DFT results

| Crystal | Symmetry | Case | Method | Remark | Result |
|---|---|---|---|---|---|
| Sn4Co3 | R-3m | - | PET-OMat-S (machine-learned potential) | - | lowest optical phonon at the zone centre (negative if imaginary) 88.57 cm⁻¹ |
| ordered ScTe0.5Se0.5 | R-3m | neutral V_Te center, 28-atom host supercell, chemical potentials taken from the elemental phases | PET-MAD-S 1.6 (machine-learned potential) | - | formation energy 3.46 eV |
| ThSiSe | I4/mmm | In substituting for Si, 1 in 10 | GAM | doubtful | density of states within about 0.4 eV of the Fermi level 0.313 states/eV per atom |
| Ag4GaSn | C2/m | - | r²SCAN+SOC | - | density of states within about 0.4 eV of the Fermi level 0.286 states/eV per atom |
| Sn6Ta6La | P6/mmm | neutral La_i center, supercell size: 26 atoms | DFT-HSE06 | - | density of states within about 0.4 eV of the Fermi level 0.336 states/eV per atom |
| ordered BiInTe1.5S1.5 | Pm | - | rVV10 | - | density 6.255 g/cm³; mean distance to the nearest neighbour 2.805 Å; lattice constant a 7.331 Å; lattice constant b 4.163 Å; lattice constant c 9.933 Å; β of the conventional cell 99.42 ° |
| Ba2Hf2ZrO8 | C2/m | - | DFT-PBEsol | doubtful | hole mass (harmonic mean over directions) 3.073 m_e |
| Zn2CdBeS4 | Cm | Cl_S center (site 1 of 8), site fraction 1/16 | DFT-PBEsol | doubtful: the moment doesn't fit the electron count, so bands are partly filled on this k-mesh | net spin moment of the cell 0.556 μB; largest spin moment on one atom 0.054 μB |
| Sr2PdAg | Fm-3m | (110) surface, 5.3 Å film | HISS | doubtful | work function 2.33 eV |
| La5Pd2Au | I4/mcm | neutral Au vacancy, 32-atom cell | r²SCAN+SOC | - | density of states within about 0.4 eV of the Fermi level 1.073 states/eV per atom |
| ordered Ta0.5Nb0.5MoP2 | P3m1 | - | PBEsol+DMFT | - | largest lasting moment of a d shell in the paramagnet 0.115 μB; largest instantaneous moment of a d shell 1.740 μB |
| Ga10AlInSb8As4 | P1 | - | DFT-r2SCAN | - | density 5.368 g/cm³; mean distance to the nearest neighbour 2.551 Å; lattice constant a 8.521 Å; lattice constant b 9.496 Å; lattice constant c 9.520 Å; mean distance from Al to its 4 nearest neighbours 2.605 Å |
| Zn2AuMg | I-4m2 | (100) surface plane, t_film = 10.1 Å | AM05 | - | density of states within about 0.2 eV of the Fermi level 0.289 states/eV per atom |
| ordered PbS0.75Te0.25 | Pm | neutral Te_i center, supercell size: 32 atoms | PBE0 | - | calculated widest gap near the Fermi level 1.420 eV; calculated gap between filled and empty levels 1.420 eV |
| La6NbO12 | R-3 | (11-20) surface, 10.2 Å film | DFT-r2SCAN | - | work function 4.14 eV |
| GdPdSb | - | (10-10) film, about 8 Å thick, with Pt for the outermost Pd | DFT-r2SCAN | - | work function 4.38 eV |
| Al7NAs6 | R3 | - | DFT-r2SCAN | - | calculated widest gap near the Fermi level 1.639 eV; calculated gap between filled and empty levels 1.639 eV |
| AlInSe3 | - | neutral V_Se center (next to 1 Al) in a sheet, supercell size: 45 atoms | HISS | - | calculated widest gap near the Fermi level 2.540 eV; calculated gap between filled and empty levels 2.540 eV |
| Na2ThF6 | P321 | (10-10) surface, 15.6 Å film | OFR2 | - | ionization energy 7.68 eV |
| ordered Sn0.125Ge0.25Si0.625 | Pmm2 | C_Ge center (site 2 of 2), site fraction 1/8 | r²SCAN+rVV10 | - | substitution energy 1.73 eV |
| ilmenite nickel titanium trioxide | - | - | DFT-r2SCAN | - | calculated widest gap near the Fermi level 2.125 eV; calculated gap between filled and empty levels 2.125 eV |
| SrH2O2 | Pnma | Ca_Sr center, site fraction 1/8 | DFT-HSE06 | - | lattice constant a 9.996 Å; lattice constant b 3.897 Å; lattice constant c 6.025 Å; mean distance from the doped site to its 11 nearest neighbours 2.576 Å; change in volume per atom -1.081 % |
| Nb3CoBi | P21/m | - | DFT-r2SCAN | - | density of states within about 0.4 eV of the Fermi level 0.696 states/eV per atom; shear modulus (Hill average) 58.50 GPa; Young's modulus (Hill average) 154.1 GPa; Poisson's ratio (Hill average) 0.317; longitudinal speed of sound in a polycrystal 4.727 km/s; transverse speed of sound in a polycrystal 2.447 km/s |
| WZn2MgO6 | R3 | Cu_Zn center (3-fold site), site fraction 1/8 | DFT-HSE06 | doubtful: it includes the strain energy of another functional's geometry | substitution energy 2.14 eV |